We ran rev-vdW-DF2 on La3YSc4Sb4 (space group I4mm, no. 107) (shear strain of +5.4% between the [001] and [100] directions) and found that its density of states within about 0.4 eV of the Fermi level is 1.183 states/eV per atom.